crystal	space group	system	theory	remark	vertical emission energy for recombination of a conduction band electron with the defect in charge state -1 [eV]	optical ionization energy (vertical) for electron detrapping from charge -2 [eV]	vertical emission energy for recombination of a valence band hole with the defect in charge state -2 [eV]	Franck-Condon photoionization energy for hole release from charge -1 [eV]
wurtzite AlN	P63mc	Mg on Al's site next to interstitial H, net spin 1 μB at charge -1 and 0 μB at charge -2	HISS	one charge is never the lowest (negative U); the pair isn't bound at some charges; such values missed their lab check	1.63	4.72	1.90	4.99